DFT results

HfO2:(Gd,F) in the polar Pca2₁ phase, 3.12% cation-site Gd and 1.56% anion-site F, zero stress, single Hf31GdO63F SQS cell, homogeneous polarization switching with polar and spacer layers interchanged by PBEsol (remark: not checked against measurements; another path to the same state is lower) → polarisation switching barrier 92.1 meV per formula unit
SiH2Cl2 adsorbed on fluorinated monoclinic ZrO2(-111), with 18.0 F per nm², coverage 0.75 per nm², intact by rev-vdW-DF2//r²SCAN+rVV10 (remark: not checked against measurements; the surface is metastable, as it has a lower form) → adsorbate binding energy Eb (more negative = stronger binding) -0.36 eV
H interstitial in amorphous In-Zn-O (In:Zn = 5:1), 174-atom model no. 3, EF = E_CBM, chemical potential from ½H2 by HISS (remark: a learned potential made the glass; not checked against measurements) → minimum formation energy among the sites for charge +1 -1.39 eV, formation energy of the charge -1 defect at its most stable site, with only hydrides counted in the -1 state 0.44 eV
TaCl5 adsorbed on bare α-quartz SiO2(0001) with siloxane-bridge termination, molecular adsorbate, areal density 0.70 nm⁻² by rev-vdW-DF2//r²SCAN+rVV10 (remark: not checked against measurements) → adsorbate binding energy Eb (more negative = stronger binding) -0.35 eV
wurtzite AlN with Mg on 16.7% of the cation sites and Zr on 16.7% of the cation sites, stress-free, one quasi-random Al32Mg8Zr8N48 cell, lowest unconstrained path found for polarization reversal in 48 formula units by LDA (remark: not checked against measurements) → polarisation switching barrier 58.9 meV per formula unit
zinc-blende GeSi, point defect H_i, ordered structure, +1 charge state, electron-phonon scattering neglected by r²SCAN + T-matrix and Boltzmann transport (remark: this method missed its lab check on dopants that give free carriers; the real, disordered material conducts heat much less well; rough, as an atom is too loosely held to be harmonic) → defect density required to reduce the lattice thermal conductivity by 10% at 300 K 1.5e+19 per cm³, defect density required to reduce the lattice thermal conductivity by 50% at 300 K 3.3e+20 per cm³
CO on a fluorinated rutile TiO2(110) slab with 5.2 terminal and 5.2 bridging F per square nanometre, molecular adsorbate, areal density 0.87 nm⁻² by rev-vdW-DF2//r²SCAN+rVV10 (remark: not checked against measurements; depends on the slab's thickness; the surface is metastable, as it has a lower form) → adsorbate binding energy Eb (more negative = stronger binding) -0.11 eV
AlN(10-10) with one NH2 on each surface Al atom and one H on each surface N atom, Al atom (in CH5AlN; bonded to N and C, and to 2 N of the surface) of the adsorbed product of the step N-AlMe2* + NH3 → N-AlMe(NH2)* + CH4 (earlier: AlMe3 monomer binds at N-H and loses Me as CH4), 1.08 nm⁻² coverage by HSE06 ΔSCF on r²SCAN+rVV10 geometries (remark: its lab check passed, but had no case like this; its calibration, in a metal, may not carry over; the product may have lower forms) → Al 2p3/2 binding energy (referenced to the vacuum level of the adsorbate-free surface, calibrated to one measured line) 77.27 eV
Ge(100)-(2×1), with one H on each dimer atom, C atom (in C6H18HfN3; bonded to 3 H and N; one of 6 alike) of the adsorbed product of the step Ge-H* + Hf(NMe2)4 → Ge-Hf(NMe2)3* + HNMe2, coverage 0.78 per nm² by HSE06 ΔSCF on r²SCAN+rVV10 geometries (remark: not checked against measurements; the product may have lower forms) → core-level shift (CLS) of C 1s referenced to the C atom with 3 H and one N as nearest neighbors in an isolated Hf(NMe2)4 molecule -0.12 eV
reaction of the SiO2 model cluster Si(OSiH3)F2-OSiH3 with HF2⁻ and NH4⁺ in water that breaks the Si–O bond, associative mechanism, 3 additional explicit waters, preformed etchant complex at 1 mol/L by ωB97M-V/C-PCM//B3LYP-D4 (remark: this method missed its lab check) → relative free energy of the product complex (PC) at 25 °C, with the sum of the isolated reactants set to zero 1.1 kJ/mol
F occupying the oxygen site in amorphous 10:1:1 In-Ga-Zn oxide, fourfold O site in the pristine host with Ga at 1.86 Å and In at 2.18, 2.24 and 2.28 Å, EF = EC, ½F2 and ½O2 as references by DD-PBE0 (remark: a learned potential made the glass; not checked against measurements; one site in one model; includes a lasting rearrangement of the glass) → E_f (q = +1) -0.86 eV
amorphous Al2O3 surface with an OH density of 7.2 nm⁻², reaction Mo(CO)6 → Mo(CO)5* + CO at a full inhibitor layer of butylamine (bound by BuNH2 + OH* → C4H10N* + H2O; 3.6 per nm²), 1.11 nm² periodic slab model by rev-vdW-DF2//r²SCAN+rVV10 (remark: not checked against measurements; an unconfirmed saddle; one patch of a glass that a learned potential made; the slab has a lower form) → TS energy relative to separated reactants 1.03 eV, activation barrier relative to the adsorbed state 1.33 eV
gas-phase reaction HfCpMe3 → HfCpMe2 + Me by ωB97M-V//PBE0-D3(BJ) (remark: not checked against measurements) → bond dissociation energy at 298 K (as an enthalpy) 332.3 kJ/mol, Gibbs energy change on reaction at 298 K and 1 bar 279 kJ/mol, Gibbs energy change on reaction at 500 K and 1 bar 243 kJ/mol, Gibbs energy change on reaction at 700 K and 1 bar 208 kJ/mol
fragmentation of adsorbed SiBr3N(CH3)2 into N(CH3)2 and SiBr3 adspecies on Si-terminated t-MoSi2(112) by RPBE//rev-vdW-DF2 (remark: not checked against measurements) → reaction energy E_rxn, non-interacting separate adsorbates -1.41 eV
α-niobium dioxide (I41/a), point defect As_O, site 16f (3 × Nb, mean bond length 2.08 Å) by r2SCAN (remark: this charge state isn't settled) → d_min(As–Nb), q = +1 2.37 Å, As displacement from the ideal lattice site, charge state +1 0.64 Å, d_min(As–Nb), q = -1 2.46 Å, As displacement from the ideal lattice site, charge state -1 0.66 Å
gas-phase electron-impact dissociative ionization MoO2(NH2)2 + e⁻ → O⁺ + MoO(NH2)2 + 2e⁻ by B2GP-PLYP-D3(BJ)//ωB97X-D3(BJ) (remark: not checked against measurements; a ground state's spin is unsure) → 0 K thermochemical threshold energy 20.59 eV